Computed values

## rutile (001) TiO2/SnO2 SL, alternating 7 and 1 cation planes, zero stress
GGA-PBEsol results
remark: not checked against measurements
relative energy vs. 0.875 rutile TiO2 + 0.125 rutile SnO2: 36.1 meV per formula unit